Calculated properties

[r²SCAN] Sr₂Au₆Sn (Fm3̄m): volume = 23.8 Å³ per atom